DFT results

crystal & system & functional & remark & result \\
\hline
threefold-coordinated Si atom (Si_3≡Si•) near the interface of HfO2/SiO2 on Si(001) & 0.6 Å into the Si from interface 4, the lower (001) face of Si against SiO2, total charge 0, reaction: Si• + HF → Si-F + H & RPBE & one path at one site in one model; not checked against measurements & reaction energy from separated reactants to separated products 0.96 eV \\
HfO2 film on the In-terminated InAs(001) substrate & In dangling bond (backed by two As and one O) with Si in place of the In (charge +1; spin moment 1 μB; 0.1 Å into the InAs from the interface; nearest its centre are Si at 0.0 Å, O at 1.7 Å and O at 1.7 Å) in a stack & PBEsol on HSE06 geometries & atoms' shifts narrowly missed their lab check; one small model of the interface & initial-state O 1s binding-energy shift caused by the defect (one atom 3.5 Å from the defect's centre) 0.23 eV; initial-state Hf 4f binding-energy shift caused by the defect (one atom 3.5 Å from the defect's centre) 0.51 eV; initial-state In 3d binding-energy shift caused by the defect (one atom 3.9 Å from the defect's centre) 0.11 eV; initial-state O 1s binding-energy shift caused by the defect (one atom 3.9 Å from the defect's centre) 0.27 eV; initial-state In 3d binding-energy shift caused by the defect (one atom 4.0 Å from the defect's centre) 0.09 eV; initial-state Hf 4f binding-energy shift caused by the defect (one atom 4.0 Å from the defect's centre) 0.18 eV \\
bare germanium (100) with p(2×2) dimer buckling & recoil ejection of Ge from the surface, Ge in the outermost position with 3 Ge–Ge bonds to the surface, given a kick 50° off the outward normal in a randomly chosen open azimuth, supercell area 1.28 nm², 0 K & RPBE on r2SCAN geometries & the same calculation in r2SCAN missed its lab check on differences between elements' cohesive energies & frozen-atom removal energy (to take neutral Ge far away with every atom frozen) 4.39 eV \\
diamond(111), with one H on each top C atom & etch step (*C)3CH + NF2(g) → (*C)3C• + NHF2(g) (NF2• taking H), 0.88 nm² cell & HSE06-D3(BJ)//r2SCAN+rVV10 with a ωB97M-V cluster correction & not checked against measurements & reaction energy (from the separated reactants to the separated products) 1.15 eV; reaction energy (from the separated reactants to the adsorbed products, before desorption) 0.80 eV; desorption energy of the gaseous product 0.35 eV \\
the gas-phase dissociative ionization e⁻ + CoCp(CO)(CNMe) → CoCp(CNMe)⁺ + CO + 2 e⁻ & CNMe: methyl isocyanide & r2SCAN-D4//ωB97X-D3(BJ) & not checked against measurements; the double hybrid and the other functionals disagree & thermochemical threshold energy at 0 K 8.34 eV \\
β-Si3N4 & Cd dopant on a Si site (Cd_Si), charge -1, spin 1/2, about Cs symmetry, nucleus: Si with 4 N at 1.72 to 1.73 Å, 1.73 Å from the atom with the most spin, the lower in isotropic coupling's size of 2 such & PBEsol on HSE06 geometries & - & net spin on the atom (in its Voronoi cell) 0.009 electrons \\
As substituting for Ga near the interface between Al2O3 and As-terminated In0.5Ga0.5As(001) & 5.4 Å into the In0.5Ga0.5As from interface 2, the lower As-terminated (001) face of In0.5Ga0.5As against Al2O3, at a site bonded to 4 As, Fermi level at the VBM of In0.5Ga0.5As, against grey As and α-Ga & DFT-HSE06 & one site in one model; not converged with the cell's size; a hybrid's energy for a metal is a doubtful reference; not checked against measurements & formation energy (charge -2) 3.84 eV \\
zinc blende BN & complex of a Si dopant on a B site and a vacant B site (Si_B–Va_B), charge -1, spin 1/2, about Cs symmetry, nucleus: N with 2 B at 1.47 Å and 1 Si at 1.62 Å, 2.64 Å from the atom with the most spin & DFT-HSE06 & - & net p spin on the atom (in its PAW sphere) 0.022 electrons \\